1. NaMnF$_{3}$ (space group #70): r2SCAN+U total magnetic moment per atom 1.00 μB per atom
2. CsCu$_{2}$Se$_{3}$ (space group #63): DFT-r2SCAN (remark: the magnetic order is undecided) total magnetic moment per atom 0.10 μB per atom
3. Cs2CuInCl6 (space group Imm2): r2SCAN+rVV10 total magnetic moment per atom 0.00 μB per atom
4. SrCeF$_{6}$ (space group #225): DFT-r2SCAN total magnetic moment per atom 0.00 μB per atom